C5N4 [R3c, #161], under an applied pressure of 2 GPa
functional: HSE06+D3
calculated smallest direct gap: 7.235 eV